{"formula": "reactant complex of the gas-phase oxidative addition NbHCp2 + Si2H6 → NbH(SiH3)2Cp2", "case": "multiplicity = 3", "xc": "ωB97X-D3(BJ)", "relative entropy at 298 K and 1 bar (vs. separated reactants) [J/(mol K)]": -140.4, "Σq_Hirshfeld (atoms of reactant 1) [e]": 0.06, "total spin population on the atoms of the first reactant": 1.93}
{"formula": "MoO2(CH3)Br···In(CH3)2Br product complex formed by gas-phase ligand exchange between MoO2Br2 and In(CH3)3", "case": "spin multiplicity 1", "xc": "ωB97X-D3(BJ)", "relative entropy at 298 K and 1 bar (vs. separated reactants) [J/(mol K)]": -185.2, "O···In separation in the additional bonding contact between the reactants [Å]": 2.28, "O–In Mayer BO (additional inter-reactant bond)": 0.25, "Σq_Hirshfeld (atoms of reactant 1) [e]": -0.19}
{"formula": "the reactant complex of the gas-phase ligand exchange RuO(CH3)2F2 + Al(CH3)3 → RuO(CH3)3F + Al(CH3)2F", "case": "singlet", "xc": "ωB97X-D3(BJ)", "relative entropy at 298 K and 1 bar (vs. separated reactants) [J/(mol K)]": -172.9, "Σq_Hirshfeld (atoms of reactant 1) [e]": 0.30}
{"formula": "an intermediate of the gas-phase ligand exchange Co(CH2CHCH2)(CO)3 + Al(C2H5)3 → Co(C2H5)(CO)3 + Al(CH2CHCH2)(C2H5)2", "case": "singlet, with both the old and the new bonds", "xc": "ωB97X-D3(BJ)", "relative entropy at 298 K and 1 bar (vs. separated reactants) [J/(mol K)]": -200.7, "Co···H separation in the additional bonding contact between the reactants [Å]": 1.86, "Co–H Mayer BO (additional inter-reactant bond)": 0.15, "Σq_Hirshfeld (atoms of reactant 1) [e]": 0.17}
{"formula": "reactant complex of the gas-phase abstraction Co(tmeda)Cl2 + NH2 → Co(CH3N(CH3)CH2CHN(CH3)CH3)Cl2 + NH3", "case": "triplet; tmeda: tetramethylethylenediamine", "xc": "ωB97X-D3(BJ)", "remark": "spin-contaminated", "relative entropy at 298 K and 1 bar (vs. separated reactants) [J/(mol K)]": -180.1, "Co···N separation in the additional bonding contact between the reactants [Å]": 1.81, "Co–N Mayer BO (additional inter-reactant bond)": 1.08, "Σq_Hirshfeld (atoms of reactant 1) [e]": 0.13, "total spin population on the atoms of the first reactant": 1.80}
{"formula": "an intermediate of the gas-phase ligand exchange Al(C2H5)2F + Zn(C2H5)2 → Al(C2H5)3 + Zn(C2H5)F", "case": "singlet, with both the old and the new bonds, off the path", "xc": "ωB97X-D3(BJ)", "relative entropy at 298 K and 1 bar (vs. separated reactants) [J/(mol K)]": -196.1, "Σq_Hirshfeld (atoms of reactant 1) [e]": -0.20}
{"formula": "product complex of the gas-phase ligand exchange BHBr2 + BH3 → BH2Br + BH2Br", "case": "spin multiplicity 1", "xc": "ωB97X-D3(BJ)", "relative entropy at 298 K and 1 bar (vs. separated reactants) [J/(mol K)]": -154.2, "boron–boron distance for the additional bond joining the two reactants [Å]": 1.76, "Mayer bond index of the additional B–B bond between the reactant fragments": 0.39, "B···H separation in the additional bonding contact between the reactants [Å]": 1.32, "B–H Mayer BO (additional inter-reactant bond)": 0.48, "Σq_Hirshfeld (atoms of reactant 1) [e]": -0.03}
{"formula": "product complex of the gas-phase protolysis RuCp2 + PH3 → Ru(PH2)Cp + CpH", "case": "spin multiplicity 1", "xc": "ωB97X-D3(BJ)", "relative entropy at 298 K and 1 bar (vs. separated reactants) [J/(mol K)]": -137.1, "Σq_Hirshfeld (atoms of reactant 1) [e]": 0.17}
{"formula": "product complex of the gas-phase ligand exchange Hf(N(CH3)2)4 + AlH(CH3)2 → HfH(N(CH3)2)3 + Al(N(CH3)2)(CH3)2", "case": "spin multiplicity 1", "xc": "ωB97X-D3(BJ)", "relative entropy at 298 K and 1 bar (vs. separated reactants) [J/(mol K)]": -234.2, "N···Al separation in the additional bonding contact between the reactants [Å]": 1.95, "N–Al Mayer BO (additional inter-reactant bond)": 0.54, "Σq_Hirshfeld (atoms of reactant 1) [e]": 0.20}
{"formula": "intermediate complex in the ligand exchange MoH(O)2Cl + BH3 → MoH2(O)2 + BH2Cl in the gas phase", "case": "S = 0, new bonds formed and old bonds not yet broken", "xc": "ωB97X-D3(BJ)", "relative entropy at 298 K and 1 bar (vs. separated reactants) [J/(mol K)]": -145.3, "Mo···B separation in the additional bonding contact between the reactants [Å]": 2.62, "Mo–B Mayer BO (additional inter-reactant bond)": 0.23, "Σq_Hirshfeld (atoms of reactant 1) [e]": 0.15}
{"formula": "pre-reaction complex of the gas-phase protolysis MoCl3F + HF → MoCl2F2 + HCl", "case": "multiplicity = 3", "xc": "ωB97X-D3(BJ)", "relative entropy at 298 K and 1 bar (vs. separated reactants) [J/(mol K)]": -117.3, "Σq_Hirshfeld (atoms of reactant 1) [e]": -0.12, "total spin population on the atoms of the first reactant": 1.99}
{"formula": "the product complex of the gas-phase ligand exchange GaH(C2H5)2 + BH3 → GaH2(C2H5) + BH2CH2CH3", "case": "singlet", "xc": "ωB97X-D3(BJ)", "relative entropy at 298 K and 1 bar (vs. separated reactants) [J/(mol K)]": -166.2, "Ga···B separation in the additional bonding contact between the reactants [Å]": 2.22, "Ga–B Mayer BO (additional inter-reactant bond)": 0.36, "Ga···H separation in the additional bonding contact between the reactants [Å]": 1.77, "Ga–H Mayer BO (additional inter-reactant bond)": 0.43, "Σq_Hirshfeld (atoms of reactant 1) [e]": 0.16}
{"formula": "the product complex of the gas-phase protolysis InCp + PH3 → In(PH2) + CpH", "case": "singlet", "xc": "ωB97X-D3(BJ)", "relative entropy at 298 K and 1 bar (vs. separated reactants) [J/(mol K)]": -108.9, "Σq_Hirshfeld (atoms of reactant 1) [e]": 0.23}
{"formula": "reactant complex for gas-phase abstraction from Ti(CH3)Cl3 by OH to give Ti(CH2)Cl3 and H2O", "case": "spin-1/2 state", "xc": "ωB97X-D3(BJ)", "relative entropy at 298 K and 1 bar (vs. separated reactants) [J/(mol K)]": -121.4, "Ti···O separation in the additional bonding contact between the reactants [Å]": 1.76, "Ti–O Mayer BO (additional inter-reactant bond)": 1.17, "Σq_Hirshfeld (atoms of reactant 1) [e]": 0.12, "total spin population on the atoms of the first reactant": 1.00}
{"formula": "reactant complex of the gas-phase insertion Si(CH3)3(N(CH3)2) + SiHCl → CH3N(CH3)Si(CH3)2SiHClCH3", "case": "spin multiplicity 1", "xc": "ωB97X-D3(BJ)", "relative entropy at 298 K and 1 bar (vs. separated reactants) [J/(mol K)]": -197.0, "N···Si separation in the additional bonding contact between the reactants [Å]": 2.02, "N–Si Mayer BO (additional inter-reactant bond)": 0.61, "Σq_Hirshfeld (atoms of reactant 1) [e]": 0.32}
{"formula": "pre-reaction complex of the gas-phase protolysis Ti(NH2)3F + NH3 → Ti(NH2)4 + HF", "case": "spin multiplicity 1", "xc": "ωB97X-D3(BJ)", "relative entropy at 298 K and 1 bar (vs. separated reactants) [J/(mol K)]": -137.1, "Σq_Hirshfeld (atoms of reactant 1) [e]": -0.24}
{"formula": "pre-reaction complex of the gas-phase ligand exchange Mo(CH2CHCH2)4 + Al(CH3)3 → Mo(CH2CHCH2)3(CH3) + Al(CH2CHCH2)(CH3)2", "case": "spin multiplicity 1", "xc": "ωB97X-D3(BJ)", "relative entropy at 298 K and 1 bar (vs. separated reactants) [J/(mol K)]": -159.3, "Σq_Hirshfeld (atoms of reactant 1) [e]": 0.22}
{"formula": "the product complex of the gas-phase abstraction Pt(acac)2 + O → Pt(CH3C(O)CHC(CH2)O)(acac) + OH", "case": "triplet; acac: acetylacetonate", "xc": "ωB97X-D3(BJ)", "relative entropy at 298 K and 1 bar (vs. separated reactants) [J/(mol K)]": -104.8, "Pt···O separation in the additional bonding contact between the reactants [Å]": 1.94, "Pt–O Mayer BO (additional inter-reactant bond)": 0.98, "Σq_Hirshfeld (atoms of reactant 1) [e]": 0.40, "total spin population on the atoms of the first reactant": 1.93}
{"formula": "intermediate of the gas-phase reaction Ru(C2H5)Cp(CO)2 + HOSiH2OSiH2OH → Ru(OSiH2OSiH2OH)Cp(CO)2 + C2H6", "case": "singlet, whose only reacting bonds are the old Ru-C and the old H-O and the new H-C; path: proton relay through the neighboring OH; second reactant: a molecular model of a pair of neighbouring silanols; surface modeled: silica", "xc": "ωB97X-D3(BJ)", "relative entropy at 298 K and 1 bar (vs. separated reactants) [J/(mol K)]": -195.4, "Ru···H separation in the additional bonding contact between the reactants [Å]": 1.85, "Ru–H Mayer BO (additional inter-reactant bond)": 0.20, "Σq_Hirshfeld (atoms of reactant 1) [e]": 0.71}
{"formula": "SiF(CH3)3···Al(CH3)2F product complex formed by gas-phase ligand exchange between SiF2(CH3)2 and Al(CH3)3", "case": "spin multiplicity 1", "xc": "ωB97X-D3(BJ)", "relative entropy at 298 K and 1 bar (vs. separated reactants) [J/(mol K)]": -158.2, "F···Al separation in the additional bonding contact between the reactants [Å]": 1.97, "F–Al Mayer BO (additional inter-reactant bond)": 0.35, "Σq_Hirshfeld (atoms of reactant 1) [e]": -0.03}
{"formula": "pre-reaction complex of the gas-phase ligand exchange Ta(CH3)3Cl2 + AlCl3 → Ta(CH3)2Cl3 + Al(CH3)Cl2", "case": "spin multiplicity 1", "xc": "ωB97X-D3(BJ)", "relative entropy at 298 K and 1 bar (vs. separated reactants) [J/(mol K)]": -181.1, "Cl···Al separation in the additional bonding contact between the reactants [Å]": 2.25, "Cl–Al Mayer BO (additional inter-reactant bond)": 0.70, "Σq_Hirshfeld (atoms of reactant 1) [e]": 0.18}
{"formula": "NiClI···SiH2ClI product complex formed by gas-phase ligand exchange between NiCl2 and SiH2I2", "case": "multiplicity = 3", "xc": "ωB97X-D3(BJ)", "relative entropy at 298 K and 1 bar (vs. separated reactants) [J/(mol K)]": -134.5, "Ni···I separation in the additional bonding contact between the reactants [Å]": 2.62, "Ni–I Mayer BO (additional inter-reactant bond)": 0.54, "Σq_Hirshfeld (atoms of reactant 1) [e]": -0.11, "total spin population on the atoms of the first reactant": 1.74}
{"formula": "Mo(C2H5)Cl4···Al(C2H5)2Cl product complex formed by gas-phase ligand exchange between MoCl5 and Al(C2H5)3", "case": "spin-1/2 state", "xc": "ωB97X-D3(BJ)", "relative entropy at 298 K and 1 bar (vs. separated reactants) [J/(mol K)]": -198.8, "Mo···H separation in the additional bonding contact between the reactants [Å]": 2.25, "Mo–H Mayer BO (additional inter-reactant bond)": 0.15, "Cl···Al separation in the additional bonding contact between the reactants [Å]": 2.31, "Cl–Al Mayer BO (additional inter-reactant bond)": 0.57, "Σq_Hirshfeld (atoms of reactant 1) [e]": -0.02}
{"formula": "reactant complex of the gas-phase ligand exchange Ir(cod)Cp + AlCl3 → Ir(cod)Cl + AlCpCl2", "case": "singlet; cod: 1,5-cyclooctadiene", "xc": "ωB97X-D3(BJ)", "relative entropy at 298 K and 1 bar (vs. separated reactants) [J/(mol K)]": -176.8, "Σq_Hirshfeld (atoms of reactant 1) [e]": 0.35}
{"formula": "product adduct of the vapor-phase abstraction step Pt(CH3)2(CO)2 + O → Pt(CH2)(CH3)(CO)2 + OH", "case": "multiplicity = 3", "xc": "ωB97X-D3(BJ)", "relative entropy at 298 K and 1 bar (vs. separated reactants) [J/(mol K)]": -100.3, "Pt···O separation in the additional bonding contact between the reactants [Å]": 2.25, "Pt–O Mayer BO (additional inter-reactant bond)": 0.61, "Σq_Hirshfeld (atoms of reactant 1) [e]": 0.38, "total spin population on the atoms of the first reactant": 1.50}
{"formula": "the product complex of the gas-phase protolysis Si(NH2)(OCH3)3 + NH3 → Si(NH2)2(OCH3)2 + CH3OH", "case": "singlet", "xc": "ωB97X-D3(BJ)", "relative entropy at 298 K and 1 bar (vs. separated reactants) [J/(mol K)]": -138.6, "Σq_Hirshfeld (atoms of reactant 1) [e]": -0.08}
{"formula": "post-reaction complex of the gas-phase protolysis Sc(N(CH3)2)3 + HCOOH → Sc(N(CH3)2)2(HCOO) + HN(CH3)2", "case": "spin multiplicity 1", "xc": "ωB97X-D3(BJ)", "relative entropy at 298 K and 1 bar (vs. separated reactants) [J/(mol K)]": -164.1, "Σq_Hirshfeld (atoms of reactant 1) [e]": 0.17}
{"formula": "reactant complex for gas-phase abstraction from MoO2Cl2 by GeH3 to give MoO2Cl and GeH3Cl", "case": "spin-1/2 state", "xc": "ωB97X-D3(BJ)", "relative entropy at 298 K and 1 bar (vs. separated reactants) [J/(mol K)]": -142.7, "Mo···Ge separation in the additional bonding contact between the reactants [Å]": 2.78, "Mo–Ge Mayer BO (additional inter-reactant bond)": 0.48, "Σq_Hirshfeld (atoms of reactant 1) [e]": -0.21, "total spin population on the atoms of the first reactant": 0.60}
{"formula": "reactant complex (RC) of Ir(Me-amd)(CO)2 + SiH2Cl2 → IrH(Me-amd)(SiHCl2)(CO)2, a gas-phase oxidative addition", "case": "singlet; Me-amd: N,N'-dimethylacetamidinate", "xc": "ωB97X-D3(BJ)", "relative entropy at 298 K and 1 bar (vs. separated reactants) [J/(mol K)]": -168.6, "Σq_Hirshfeld (atoms of reactant 1) [e]": 0.08}
{"formula": "the reactant complex of the gas-phase abstraction Ir(acac)3 + OH → Ir(CH3C(O)CHC(CH2)O)(acac)2 + H2O", "case": "doublet; acac: acetylacetonate", "xc": "ωB97X-D3(BJ)", "relative entropy at 298 K and 1 bar (vs. separated reactants) [J/(mol K)]": -122.1, "C···O separation in the additional bonding contact between the reactants [Å]": 2.33, "C–O Mayer BO (additional inter-reactant bond)": 0.22, "Σq_Hirshfeld (atoms of reactant 1) [e]": 0.17, "total spin population on the atoms of the first reactant": 0.23}
{"formula": "an intermediate of the gas-phase ligand exchange WH2(O)Cl2 + BH3 → WH3(O)Cl + BH2Cl", "case": "singlet, with both the old and the new bonds", "xc": "ωB97X-D3(BJ)", "relative entropy at 298 K and 1 bar (vs. separated reactants) [J/(mol K)]": -153.5, "W···B separation in the additional bonding contact between the reactants [Å]": 2.30, "W–B Mayer BO (additional inter-reactant bond)": 0.39, "W···H separation in the additional bonding contact between the reactants [Å]": 2.18, "W–H Mayer BO (additional inter-reactant bond)": 0.18, "Σq_Hirshfeld (atoms of reactant 1) [e]": 0.05}
{"formula": "the product complex of the gas-phase ligand exchange InH2Cl + AlH3 → InH3 + AlH2Cl", "case": "singlet", "xc": "ωB97X-D3(BJ)", "relative entropy at 298 K and 1 bar (vs. separated reactants) [J/(mol K)]": -142.4, "In···Al separation in the additional bonding contact between the reactants [Å]": 2.74, "In–Al Mayer BO (additional inter-reactant bond)": 0.33, "In···H separation in the additional bonding contact between the reactants [Å]": 1.94, "In–H Mayer BO (additional inter-reactant bond)": 0.37, "H···Al separation in the additional bonding contact between the reactants [Å]": 1.72}